DFT results

| Crystal | Case | Functional | Al-C bond length in the transition state (breaking bond) [Å] | ν_imag of the transition state (magnitude, slab frozen) [cm^-1] | Bader charge on the adsorbate in the transition state (net) [e] | ZPE correction to the forward barrier [eV] |
|---|---|---|---|---|---|---|
| scission of Al(CH3)2F* into Al(CH3)F* and CH3* on Al-terminated ZrAl3 (110) in the D0₂₃ (ZrAl3-type) structure | - | rev-vdW-DF2 | 2.53 | 64 | -1.20 | -0.01 |
| reaction Al(CH3)2Cl* → Al(CH3)Cl* + CH3* on the Al/Sc termination of Al3Sc(111) precovered by Br at 7.7 per nm² | supercell area of 1.16 nm² | rev-vdW-DF2 | 2.41 | 92 | -0.36 | 0.02 |